First-principles data

transition-state theory on rev-vdW-DF2//r²SCAN+rVV10 gives NH3 adsorbed on a full inhibitor layer of (dimethylamino)trimethylsilane (bound by SiMe3(NMe2) + H* → SiC3H9* + C2H7N; 2.8 per nm²) on OH-terminated amorphous SiO2 (4.1 OH nm⁻²) (1.45 nm² cell) (remark: r2SCAN+rVV10 missed its lab check on layers' densities and losses; one patch of a glass that a learned potential made; the slab has a lower form) a lg(k_des/s⁻¹), molecular desorption, T = 150 °C of 12.8.
transition-state theory on optB88-vdW//r²SCAN+rVV10 gives tetrakis(ethylmethylamido)hafnium adsorbed on a full inhibitor layer of butanethiol (bound by BuSH + OH* → C4H9S* + H2O; 3.3 per nm²) on OH-terminated amorphous HfO2 (6.7 OH nm⁻²) (1.19 nm² cell) (remark: not checked against measurements; one patch of a glass that a learned potential made; with estimated vibrations) a lg(k_des/s⁻¹), molecular desorption, T = 150 °C of 7.6, a lg(k_des/s⁻¹), molecular desorption, T = 250 °C of 10.1 and a lg(k_des/s⁻¹), molecular desorption, T = 350 °C of 11.7.